formula & symmetry & system & method & remark & result & experiment \\
\hline
AgCuFeCrO$_4$ & Pmc2$_1$ & - & r²SCAN+U & - & energy of formation -1.46 eV per atom & - \\
PbMoO4 & P-1 & - & DFT (r2SCAN) & - & energy of formation -1.91 eV per atom & PbMoO4 (wulfenite, I41/a): formation enthalpy -1051.9 kJ/mol (298.15 K) \\
CuPtS2 & C2/m & - & r²SCAN+rVV10 & - & energy of formation -0.25 eV per atom & - \\
CoPd$_7$S$_2$ & P1 & j: 0.1, double counting: fixed, bands: pbesol, kelvin: 600 & PBEsol+DMFT at 600 K with J = 0.1 eV and a fixed double counting, paramagnetic & - & paramagnet's gap by DMFT 0.0 eV; mass enhancement by DMFT 1.72; electronic heat capacity coefficient γ by DMFT, per formula unit 36.3 mJ/(mol K²); paramagnet's largest lasting local moment along one axis by DMFT 0.73 μB; largest instantaneous local moment along one axis by DMFT 1.40 μB & - \\
TlPbI3 & Cmcm & - & r²SCAN+rVV10 & - & density 6.48 g/cm³; energy above competing phases -1 meV/atom; cohesive energy 2.70 eV/atom & density 6.6 g/cm³ (measured density) \\
CaCl$_2$F$_8$ & I422 & - & diffusion Monte Carlo on cohesion (with LDA's fixed nodes, against r²SCAN) & - & correction by diffusion Monte Carlo to the cohesive energy -0.24 eV per atom & - \\
Sr$_3$Y$_2$P$_4$ & C2/c & - & DFT (r2SCAN) & - & density 3.37 g/cm³; energy above competing phases 136 meV/atom; cohesive energy 4.41 eV/atom & - \\
ZrOSe & Pnma & - & r²SCAN+rVV10 & - & net moment 0.00 μB per atom & - \\
Ag$_2$AlSn$_3$Ge$_3$ & Cmcm & - & DFT (r2SCAN) & - & volume 25.2 Å³ per atom & - \\
ZnCo$_4$Fe$_6$GeO$_{16}$ & Cm & - & r²SCAN+U & - & shear modulus 71 GPa; Young's modulus 188 GPa & - \\
Rb$_4$Ba$_6$Ni$_5$Ir$_5$O$_{30}$ (0001) & P$\bar{3}$m1 & - & DFT (r2SCAN) & may be polar & surface energy 0.83 J/m² & - \\
BaY$_2$S$_4$ (001) & P$\bar{4}$m2 & - & r²SCAN+rVV10 & - & ionization potential 6.29 eV & - \\
Zr2SnSe6 & P-31m & - & r²SCAN+rVV10 & - & theoretical band gap 0.13 eV & - \\
ZrIrAs & Pnma & - & r²SCAN+rVV10 & - & density 12.03 g/cm³; energy above competing phases 43 meV/atom; cohesive energy 6.55 eV/atom; states at Fermi level 0.13 per eV per atom & - \\
MnFe$_5$ & F$\bar{4}$3m & - & revTPSS & - & net moment 1.01 μB per atom & - \\
Cu$_3$AlO$_6$ & R3 & - & DFT (r2SCAN) & - & volume 9.2 Å³ per atom & - \\
LaMnHfO$_5$ & Pc & - & r²SCAN+U & - & density 7.09 g/cm³; energy above competing phases 59 meV/atom & - \\
Hg$_{15}$Ni$_{13}$O$_{28}$ & P$\bar{3}$ & - & DFT (r2SCAN) & - & largest atomic moment 1.62 μB; magnetisation 0.00 T; lead of parallel spins over the best other order -36 meV per magnetic atom & - \\
YNbPd$_2$Se$_5$ & C2 & - & r²SCAN+rVV10 & - & theoretical band gap 0.00 eV & - \\
Mo$_2$SiO$_5$ & I4$_1$/amd & - & hybrid DFT (HSE06) & - & theoretical band gap 2.37 eV & - \\
CrTi$_2$O$_6$ & P4$_2$/mnm & - & r²SCAN+U & - & largest atomic moment 1.75 μB; magnetisation 0.26 T; lead of parallel spins over the best other order 5 meV per magnetic atom & - \\
InTaS$_4$ & P1 & - & r²SCAN+rVV10 & - & volume 22.1 Å³ per atom & - \\
Co$_3$AsP & Fd$\bar{3}$m & - & r²SCAN+rVV10 & - & volume 13.4 Å³ per atom & - \\
MnIr$_4$Ga & P$\bar{6}$m2 & - & DFT (r2SCAN) & - & largest atomic moment 3.48 μB; magnetisation 0.00 T; size of the spin polarisation at Fermi level 0.00 %; lead of parallel spins over the best other order -191 meV per magnetic atom & - \\
Mn$_4$Fe$_6$O$_{15}$ & C2/c & - & r²SCAN+U & - & volume 10.2 Å³ per atom & - \\
LaCu$_3$O$_2$(CO$_3$) & R3m & - & r²SCAN+rVV10 & - & density 4.40 g/cm³; energy above competing phases 99 meV/atom; cohesive energy 5.48 eV/atom & - \\
CaAlGe$_3$ & R$\bar{3}$m & - & DFT (r2SCAN) & - & net moment 0.00 μB per atom & - \\
Sr$_3$AlWN$_5$ & P2$_1$/c & - & DFT (r2SCAN) & - & theoretical band gap 2.91 eV & - \\
Ru2WO6 & P-421m & - & DFT (r2SCAN) & - & bulk modulus 266 GPa & - \\
TaMn$_2$B$_4$ & Immm & - & DFT (r2SCAN) & - & largest atomic moment 2.35 μB; magnetisation 0.88 T; size of the spin polarisation at Fermi level 20 %; lead of parallel spins over the best other order 61 meV per magnetic atom & - \\
BeMn8SiB10O24Te2 & P-4 & - & r²SCAN+U & - & net moment 0.00 μB per atom & - \\
Ti$_6$Mo$_2$Fe$_{11}$ & P$\bar{6}$m2 & - & DFT (r2SCAN) & - & volume 13.5 Å³ per atom & - \\